First-principles data

According to r²SCAN+U, NaMoO2 (I41/amd) has a modulus of rigidity (G) of 84 GPa and a Young's modulus of 209 GPa.